DFT results

r²SCAN+U run on Ni1 O9 P3 Tl1 in R3 finished: mean combined spin moment of each Ni atom and the polarization it induces = 2 μB